Calculated properties

* Li5Ni3N3 (space group P-62m): PBEsol (remark: not checked against measurements) ρ₀λ product along a (constant mean free path approximation) 183 ×10⁻¹⁶ Ω m², product of bulk resistivity and electron mean free path for current along c, with constant mean free path 3.95 ×10⁻¹⁶ Ω m², orientation-averaged ρ₀λ figure of merit in the constant-mean-free-path approximation 11.4 ×10⁻¹⁶ Ω m²
* an O vacancy in amorphous In-Ga oxide (In:Ga = 2:1), 180-atom sample no. 2: HSE06 (relaxed in HSE06) (remark: a learned potential made the glass; not checked against measurements; the highest saddle's energy is only estimated) minimax barrier for long-range diffusion starting at the lowest-energy site, charge state +2 1.31 eV